AgAuO$_{2}$ in Pmmm, no. 47 by MACE-MPA-0 (machine-learned potential) => ΔH$_{f}$ -0.25 eV atom⁻¹
Na$_{2}$SnGeTe$_{4}$ in Fmm2, no. 42 by DFT-r2SCAN => cell volume per atom 37.2 Å3/atom
AgHg$_{2}$GaS$_{4}$ in I$\bar{4}$2m, no. 121, biaxially strained by +2% in the (001) plane by DFT (LDA) => strain-induced change in total energy 3.012 meV/atom, average in-plane stress (tensile positive) 1.063 GPa
ScAgTiS4 in Imma by PET-OMAD-S (machine-learned potential) => cell volume per atom 19.9 Å3/atom